Simulation summary

1. MoSe$_{4}$Ta, sheet, in the unit cell of TaMoS$_{4}$: RPBE work function Φ 5.36 eV